Simulation summary

crystal	system	theory	remark	result
B-O cleavage by aqueous OH⁻ etchant in a B(OH)2-OSi(OH)3 cluster model of BSG (borosilicate glass)	no added explicit water, 1 mol L⁻¹ etchant, associative reaction path	ωB97M-V/C-PCM//B3LYP-D4	this method missed its lab check; with so few waters the barrier may be far off	Gibbs energy barrier at 25 °C (largest rise from the reactants or any minimum reached first) 61.0 kJ/mol; log10 of the Eyring rate per bond in s⁻¹ (25 °C, 1 mol/L of etchant) 2.1
Si–H bond of SiH(NH2)2–H, a polysilazane or hydrogen-rich nitride cluster model, cleaved by OH⁻ in water	plus 3 explicit H2O, etchant conc. 1 M, proceeding associatively	r²SCAN-D4/SMD//B3LYP-D4	this method missed its lab check	Gibbs energy barrier at 25 °C (largest rise from the reactants or any minimum reached first) 48.6 kJ/mol; log10 of the Eyring rate per bond in s⁻¹ (25 °C, 1 mol/L of etchant) 4.3
HF-assisted H2O2 oxidation of the Si-Si bond of the Si model cluster SiH2F-SiH3 in aqueous solution	3 extra waters included explicitly, relative to the preassociated etchant at 1 M, single-step oxidation path	ωB97M-V/SMD//B3LYP-D4	this method missed its lab check	Gibbs energy barrier at 25 °C (largest rise from the reactants or any minimum reached first) 76.5 kJ/mol; log10 of the Eyring rate per bond in s⁻¹ (25 °C, 1 mol/L of preassociated etchant) -0.6
OH⁻-induced cleavage of the Si-C bond of SiF3-CH2NH2 in water (cluster model of an as-deposited or plasma-treated low-k film)	plus 3 explicit H2O, etchant conc. 1 M, proceeding associatively	r²SCAN-D4/SMD//B3LYP-D4	this method missed its lab check	Gibbs energy barrier at 25 °C (largest rise from the reactants or any minimum reached first) 105.3 kJ/mol; log10 of the Eyring rate per bond in s⁻¹ (25 °C, 1 mol/L of etchant) -5.6